Simulation summary

We ran HSE06 on orthorhombic CsCuTe2S2 (P2_12_12_1, no. 19) and found that its computed Eg is 1.7 eV.
We ran r2SCAN+rVV10 on monoclinic LuScBr4Cl2 (C2/m, no. 12) and found that its ΔEf is -2.2 eV/atom.
When a (110) slab of cubic LiScIrSb (F-43m, no. 216) is calculated with r2SCAN, the specific surface energy is 1.1 J m-2.
We ran r2SCAN on triclinic Ga3Rh5O12 (P1, no. 1) and found that its average volume per atom is 10 Å^3/atom.